Calculated properties

r2SCAN predicts that Hf₂NbZn₆ intermetallic (space group P6/mmm) has a reflectance at 450 nm of 46 %, a reflectance at 550 nm of 50 %, a reflectance at 633 nm of 50 % and a reflectance at 650 nm of 50 %.
r2SCAN predicts that Ca3Cu11 (space group Immm) has a reflectance at 450 nm of 55 %, a reflectance at 550 nm of 58 %, a reflectance at 633 nm of 68 % and a reflectance at 650 nm of 70 %.